Calculated properties

Formula, System, Functional, Remark, Initial-state O 1s binding energy relative to the average for oxygen in the defect-free film [eV], "O 1s binding energy shift in the initial-state approximation, relative to the same atom without the defect [eV]"
InGaZnO₄ in the amorphous phase, "O atom (bonded to 3 In and 1 Zn; 2.63 Å from the defect) at an O vacancy holding one H (charge +1; as H on metal; the missing O was bonded to 3 In and 1 Zn; nearest metals Zn at 1.8 Å, In at 2.2 Å, In at 2.3 Å, In at 2.5 Å and Zn at 3.0 Å)", DFT (r2SCAN), "not checked against measurements; a learned potential made the glass; without the cell's charged background, about 0.2 eV higher per unit of positive charge; with the core hole its sign may differ", 0.47, 0.38